First-principles data

## InGaZnO<sub>4</sub> in the amorphous state, O atom (bonded to 2 Ga and 1 Zn; 3.66 Å from the defect) at interstitial H (charge +1; as a hydroxyl; nearest metals Zn at 2.5 Å, Zn at 2.5 Å, In at 2.6 Å, Zn at 2.7 Å and Ga at 3.1 Å)
LAK on r2SCAN geometries results
remark: such values missed their lab check; a learned potential made the glass; includes a lasting rearrangement of the glass
C_Q(¹⁷O): 4.78 MHz